DFT results

Calculations on the neutral C vacancy in Si3CGe2 (P3m1) (24-atom cell, from the pure elements) with PBE (remark: doubtful: it includes the strain energy of another functional's geometry) yield a defect formation enthalpy ΔH_f of -1.30 eV.
Calculations on a neutral H interstitial in WTiMo2S8 (P-6m2) (36-atom cell, from the pure elements) with r2SCAN+D3(BJ) yield a defect formation enthalpy ΔH_f of 1.50 eV.